{"compound": "bare Ir(111)", "system": "surface Ir atom (bonded to 9 Ir, and to Si of the adsorbate; 0.1 Å above the adsorbate-free surface's top heavy atom) beside reacted trisilylamine (split into H3NSi3 (on Ir) and 6 × H (on Ir)), coverage 0.98 per nm²", "method": "r²SCAN+rVV10", "remark": "other products may be lower", "Ir-Ir bond length (min) [angstrom]": 2.65, "largest bonded Ir–Ir distance [angstrom]": 2.79, "surface–adsorbate Ir–Si bond length [angstrom]": 2.31}